First-principles data

With r2SCAN, we obtain for Co7NiP4 (cobalt nickel phosphide) (space group No. 6) a largest spin magnetic moment in an atom-centered sphere of 1.34 μB.
With r²SCAN shifted to the HSE06 gap, we obtain for RaCaGe (radium calcium germanide) (space group No. 129) a RI at 589 nm (polarization ⊥ c) of 4.38 and an index of refraction along c at a wavelength of 589 nm of 5.00.
With r2SCAN, we obtain for intermetallic PdCu (space group No. 166) a real part of the dielectric constant at a wavelength of 633 nm of -11 and an ε″(633 nm) of 18.
Calculations on Tl3LaNd2Te6 (thallium lanthanum neodymium telluride) (space group No. 12) with r²SCAN+rVV10 (remark: 4f levels left out) yield a calculated direct band gap of 1.57 eV, a calculated SOC-corrected band gap of 0.78 eV and a calculated min. direct gap (incl. SOC) of 1.41 eV.